Computed values

Compound & Case & Theory & Remark & ⁶⁷Zn quadrupolar coupling constant C_Q [MHz] \\
\hline
amorphous oxide with a metal composition of In:Ga:Zn = 5:1:6 & Zn atom (bonded to 5 O at 1.99 to 2.25 Å), defect-free quenched configuration #4 & r2SCAN with semicore states & such values missed their lab check; a learned potential made the glass & -16.0 \\